Computed values

SG4 gives orthorhombic Sc4CSe2S (Cmmm) an enthalpy of formation of -1.46 eV atom⁻¹.
r2SCAN meta-GGA predicts that monoclinic Ga3Al5Sb4As4 (Cm) has an enthalpy of formation of -0.20 eV atom⁻¹.
DFT-LDA gives monoclinic ordered NbSe0.75S1.25 (Cm) (remark: doubtful: it includes the strain energy of another functional's geometry) an enthalpy of formation of -1.03 eV atom⁻¹.
rev-vdW-DF2 predicts that Y3Au3Ag3In2Ga (Imm2) (remark: doubtful: it includes the strain energy of another functional's geometry) has an enthalpy of formation of -0.56 eV atom⁻¹.
r2SCAN meta-GGA gives Hf4SiP (P4/mcc) an enthalpy of formation of -0.93 eV atom⁻¹.
HSE06 hybrid DFT predicts that orthorhombic Nb3AsP2 (Fdd2) (remark: doubtful: it includes the strain energy of another functional's geometry) has an enthalpy of formation of -1.07 eV atom⁻¹.
r2SCAN+SOC predicts that tetragonal AlGaAu2Ca (P4/nmm) has an enthalpy of formation of -0.69 eV atom⁻¹.
r2SCAN meta-GGA predicts that tetragonal Al3Sc2La (P4/mmm) has an enthalpy of formation of -0.44 eV atom⁻¹.
MACE-MPA-0 (machine-learned potential) gives tetragonal NiPtFeMo (I-4m2) an enthalpy of formation of -0.15 eV atom⁻¹.
r2SCAN+rVV10 gives orthorhombic CoMoGe4 (Pmc21) (remark: doubtful: it includes the strain energy of another functional's geometry) an enthalpy of formation of 0.00 eV atom⁻¹.
PET-OMAD-S (machine-learned potential) predicts that tetragonal SnIn8 (I4/mmm) (remark: doubtful: it relaxed to a cell whose proportions differ from the given one's by over 8%) has an enthalpy of formation of 0.00 eV atom⁻¹.
SCAN+rVV10 gives ZrAu (P4/mmm) an enthalpy of formation of -0.73 eV atom⁻¹.